Simulation summary

Task: estimate the HSE06 result for C_O in the TaN(001)/m-HfO<sub>2</sub>(001)/TaN(001) stack (2.2 Å from the electrode's outer plane at interface 1, at a site bonded to 2 Hf + 1 Ta, 7.5×10¹³ per cm²) (remark: one site in one model; not checked against measurements).
Answer: E^f(E<sub>F</sub> = E<sub>F</sub>,electrode) with atomic chemical potentials μ from graphite and molecular O<sub>2</sub> 4.99 eV

Q: What does LAK give for an N vacancy in an m-HfO<sub>2</sub>(001) stack contacted on both sides by TiN(111) electrodes (1.1 Å inside the electrode from interface 1, at a site bonded to 6 Ti, 6.3×10¹³ per cm²) (remark: one site in one model; not checked against measurements)?
A: The formation energy with the electron reservoir at the electrode Fermi level and N<sub>2</sub> molecules as the atomic reservoir is 3.37 eV.

Q: What does LAK give for H interstitial in an Pt(111)/amorphous HfO<sub>2</sub>/Pt(111) stack (8.9 Å from the electrode's outer plane at interface 1, in the amorphous HfO2, 9.9×10¹³ per cm²) (remark: one site in one model; includes a wider rearrangement of the stack; run without spin; only one void was searched; not checked against measurements)?
A: The formation energy with the electron reservoir at the electrode Fermi level and H<sub>2</sub> molecules as the atomic reservoir is -0.61 eV.

Q: What does HSE06 give for interstitial N in a stack of amorphous Al<sub>2</sub>O<sub>3</sub> sandwiched between W(110) electrodes, with an excess of 6.2 O per nm² (1.3 Å from the electrode's outer plane at interface 1, 8.8×10¹³ per cm²) (remark: one site in one model; the defect moves or rebonds away from this site; includes a wider rearrangement of the stack; not checked against measurements)?
A: The formation energy with the electron reservoir at the electrode Fermi level and N<sub>2</sub> molecules as the atomic reservoir is -1.94 eV.

Q: What does r2SCAN give for O vacancy in amorphous Al<sub>2</sub>O<sub>3</sub> stack with Pt(111) electrodes (3.2 Å from the electrode's outer plane at interface 1, in the amorphous Al2O3, at a site bonded to 3 Al, 9.9×10¹³ per cm²) (remark: one site in one model; the defect moves or rebonds away from this site; includes a wider rearrangement of the stack; not checked against measurements)?
A: The formation energy with the electron reservoir at the electrode Fermi level and O<sub>2</sub> molecules as the atomic reservoir is 2.94 eV, the energy cost of moving oxygen from this site to an interstitial site deep in the electrode (negative when favourable) is 3.82 eV and the relocation energy of oxygen from this site to the nearest interface (negative if favorable) is 1.95 eV.

Q: What does LAK give for F in place of O in the a-Ta<sub>2</sub>O<sub>5</sub> stack between TiN(001) electrodes, with an added 5.2 O/nm² (10.6 Å from the electrode's outer plane at interface 1, in the amorphous Ta2O5, at a site bonded to 2 Ta, 8.6×10¹³ per cm²) (remark: one site in one model; includes a wider rearrangement of the stack; not checked against measurements)?
A: The formation energy with E<sub>F</sub> at the electrode Fermi level, relative to F<sub>2</sub> and O<sub>2</sub> molecules is -0.47 eV.

Task: estimate the r2SCAN result for an oxygen vacancy in a TaN(001)/a-Al<sub>2</sub>O<sub>3</sub>/TaN(001) electrode stack (1.9 Å from the electrode's outer plane at interface 1, at a site bonded to 2 Al + 1 Ta, 8.0×10¹³ per cm²) (remark: one site in one model; includes a wider rearrangement of the stack; not checked against measurements).
Answer: formation energy with the electron reservoir at the electrode Fermi level and O<sub>2</sub> molecules as the atomic reservoir 5.78 eV and relocation energy of oxygen from this site to the nearest interface (negative if favorable) 0.44 eV

Q: What does HSE06 give for an N vacancy in a stack of orthorhombic Hf0.5Zr0.5O2 between TiN(111) electrodes with 5.6 more O per nm² (1.1 Å inside the electrode from interface 1, at a site bonded to 6 Ti, 6.3×10¹³ per cm²) (remark: one site in one model; run without spin; not checked against measurements)?
A: The formation energy with the electron reservoir at the electrode Fermi level and N<sub>2</sub> molecules as the atomic reservoir is 3.33 eV.

Q: What does PBEsol give for an N vacancy in a stack of amorphous HfO2 and amorphous SiO2 between TiN(001) electrodes with 1.7 more O per nm² (in the electrode's outer plane at interface 1 (with the amorphous HfO2), at a site bonded to 5 Ti, 8.6×10¹³ per cm²) (remark: one site in one model; not checked against measurements)?
A: The formation energy with the electron reservoir at the electrode Fermi level and N<sub>2</sub> molecules as the atomic reservoir is 2.67 eV.

Task: estimate the PBEsol result for F in place of O in the a-SiO<sub>2</sub> stack between TiN(001) electrodes, with an added 1.7 O/nm² (2.0 Å from the electrode's outer plane at interface 1, at a site bonded to 2 Si + 1 Ti, 8.6×10¹³ per cm²) (remark: one site in one model; not checked against measurements).
Answer: formation energy with E<sub>F</sub> at the electrode Fermi level, relative to F<sub>2</sub> and O<sub>2</sub> molecules 0.89 eV

Q: What does HSE06 give for B interstitial in an electrode/dielectric/electrode stack of (001)-oriented monoclinic HfO<sub>2</sub> between Ti<sub>3</sub>AlC(001) (in the electrode's outer plane at interface 1, 7.5×10¹³ per cm²) (remark: one site in one model; run without spin; not checked against measurements)?
A: The formation energy at the electrode's Fermi level (against α-rhombohedral B) is -1.13 eV.

Q: What does LAK give for Ti on Al's site in a stack of amorphous Al2O3 between Mo(110) electrodes (2.6 Å from the electrode's outer plane at interface 1, at a site bonded to 4 O, 8.9×10¹³ per cm²) (remark: one site in one model; not checked against measurements)?
A: The formation energy at the electrode's Fermi level (against hcp Ti and fcc Al) is 0.49 eV.

Task: estimate the HSE06 result for La on Zr's site in a stack of monoclinic ZrO<sub>2</sub>(010) between TiN(001) electrodes (2.7 Å from the electrode's outer plane at interface 1, at a site bonded to 1 N + 6 O, 9.2×10¹³ per cm²) (remark: one site in one model; a hybrid's energy for a metal is a doubtful reference; not checked against measurements).
Answer: formation energy for an electron chemical potential equal to the electrode Fermi level, using double-hcp La and hcp Zr as elemental references -0.43 eV

Q: What does PBEsol give for interstitial H in a Mo(110)/m-HfO<sub>2</sub>(010)/Mo(110) stack (1.2 Å from the electrode's outer plane at interface 1, 9.4×10¹³ per cm²) (remark: one site in one model; not checked against measurements)?
A: The formation energy with the electron reservoir at the electrode Fermi level and H<sub>2</sub> molecules as the atomic reservoir is -0.76 eV.

Task: estimate the r2SCAN result for an O vacancy in a stack of orthorhombic Hf0.5Zr0.5O2 between W(001) electrodes (2.0 Å from the electrode's outer plane at interface 1, at a site bonded to 2 Hf + 1 W, 7.5×10¹³ per cm²) (remark: one site in one model; not checked against measurements).
Answer: formation energy with the electron reservoir at the electrode Fermi level and O<sub>2</sub> molecules as the atomic reservoir 5.79 eV, energy cost of moving oxygen from this site to an interstitial site deep in the electrode (negative when favourable) 5.40 eV and relocation energy of oxygen from this site to the nearest interface (negative if favorable) 0.71 eV

Q: What does r2SCAN give for substitutional Al_Hf in a W(110)/m-HfO<sub>2</sub>(010)/W(110) stack with 5.6 excess O atoms per nm² (10.6 Å from the electrode's outer plane at interface 2, in the monoclinic HfO2, at a site bonded to 7 O, 9.4×10¹³ per cm²) (remark: one site in one model; includes a wider rearrangement of the stack; not checked against measurements)?
A: The formation energy at the electrode's Fermi level, against fcc Al and hcp Hf is 2.41 eV.

Task: estimate the PBEsol result for N on O's site in a stack of amorphous Al2O3 between TiN(001) electrodes (2.1 Å from the electrode's outer plane at interface 1, at a site bonded to 3 Al + 1 Ti, 8.6×10¹³ per cm²) (remark: one site in one model; includes a wider rearrangement of the stack; not checked against measurements).
Answer: formation energy with E<sub>F</sub> at the electrode Fermi level, relative to N<sub>2</sub> and O<sub>2</sub> molecules 2.84 eV

Q: What does LAK give for interstitial H in a stack of amorphous SiO<sub>2</sub> sandwiched between Mo(110) electrodes, with an excess of 1.8 O per nm² (1.0 Å from the electrode's outer plane at interface 1, 8.9×10¹³ per cm²) (remark: one site in one model; not checked against measurements)?
A: The formation energy with the electron reservoir at the electrode Fermi level and H<sub>2</sub> molecules as the atomic reservoir is -0.69 eV.

Q: What does PBEsol give for F interstitial in an Ru(0001)/amorphous HfO<sub>2</sub>/Ru(0001) stack (2.7 Å inside the electrode from interface 1, 10.5×10¹³ per cm²) (remark: one site in one model; not checked against measurements)?
A: The formation energy with the electron reservoir at the electrode Fermi level and F<sub>2</sub> molecules as the atomic reservoir is 3.03 eV.

Q: What does HSE06 give for O vacancy in amorphous ZrO<sub>2</sub> stack with Pt(111) electrodes (2.1 Å from the electrode's outer plane at interface 2, at a site bonded to 1 Pt + 3 Zr, 9.9×10¹³ per cm²) (remark: one site in one model; includes a wider rearrangement of the stack; run without spin; not checked against measurements)?
A: The formation energy with the electron reservoir at the electrode Fermi level and O<sub>2</sub> molecules as the atomic reservoir is 2.23 eV, the energy cost of moving oxygen from this site to an interstitial site deep in the electrode (negative when favourable) is 3.12 eV and the relocation energy of oxygen from this site to the nearest interface (negative if favorable) is 1.06 eV.

Task: estimate the r2SCAN result for F_O point defect in a-SiO<sub>2</sub> sandwiched by Pt(111) contacts (2.2 Å from the electrode's outer plane at interface 1, at a site bonded to 2 Pt + 1 Si, 9.9×10¹³ per cm²) (remark: one site in one model; includes a wider rearrangement of the stack; not checked against measurements).
Answer: formation energy with E<sub>F</sub> at the electrode Fermi level, relative to F<sub>2</sub> and O<sub>2</sub> molecules -1.46 eV